Computed values

compound & system & method & remark & mean polar off-centring of titanium along the a axis [Å] & site-averaged Ti polar displacement δ$_b$ [Å] & mean polar off-centring of titanium along the c axis [Å] & ionic polarisation using formal charges [μC/cm2] \\
\hline
Zr-doped anatase TiO$_2$ (1 Zr replacing Ti per 8 f.u.) & (001) film at -2% biaxial strain, space group P2, the ideal anatase cell's axes a ≤ b & DFT-LDA & not checked against measurements; its symmetry isn't settled; includes local shifts around the defects & 0.009 & 0.009 & 0.000 & 0.5 \\